HSE06@PBE predicts that Cd3AlGaSnO8 in Cm (+2% biaxial strain in the (010) plane, other dimensions held) has a computed smallest direct gap of 1.922 eV.
vdW-DF-cx predicts that HfCl4 in P2/c, no. 13 has a mean electron mass of 2.45 m_e.
PBE+U predicts that V2GeO5 in Cmc21 has a net moment of 0.0 μB/atom.
LAK predicts that Al5NP4 in R3m, no. 160 has a computed smallest direct gap of 1.281 eV.
MS2 predicts that GaAlPBi in P1, no. 1 (remark: doubtful: it includes the strain energy of another functional's geometry) has an energy of formation of -0.1 eV/atom.
WC predicts that AgCuNiAl in F-43m has a density of states within about 0.2 eV of the Fermi level of 0.429 states/eV per atom and a mean Fermi velocity of 8.015 10⁵ m/s.
DFT-LDA gives SnMgSiGeN4 in Cm, no. 8 (+2% biaxial strain in the (001) plane, other dimensions held) (remark: doubtful) a hole mass (harmonic mean over directions) of 0.653 m_e.
optB88-vdW predicts that CdSnS2 in P4mm, no. 99 (remark: doubtful) has a density of states within about 0.2 eV of the Fermi level of 0.111 states/eV per atom.
optB88-vdW predicts that Ba2TiSnO6 in P4/mmm, no. 123 (+2.4% biaxial strain in the (001) plane) has a volume of 14 Å³/atom.
GGA-PBE gives P2TeO8 in Pnnm, no. 58 a volume of 13 Å³/atom.
PET-OMat-S (machine-learned potential) gives Li3FeN2 in Ibam, no. 72 (-1.2% uniaxial strain along [010]) an energy relative to the unstrained cell of 0.880 meV/atom and a uniaxial stress, positive in tension of -2.586 GPa.
MACE-MPA-0 (machine-learned potential) gives Mg4Sn2SiGeO12 in R3, no. 146 a lowest optical phonon at the zone centre (negative if imaginary) of 135.1 cm⁻¹.
r²SCAN gives an atomically thin sheet of PbSnGeTe4 a density of states within about 0.2 eV of the Fermi level of 0.486 states/eV per atom.
GGA-PBE gives RhCo2 in P-6m2 (+2% uniaxial strain along [0001], other dimensions held) a computed band gap of 0.0 eV.
SevenNet-0+D3(BJ) (machine-learned potential) predicts that In2PAs in R3m has a lowest optical phonon at the zone centre (negative if imaginary) of 54.25 cm⁻¹.
GGA-PBE predicts that PbSnS2 in Pmm2 has a volume of 26 Å³/atom.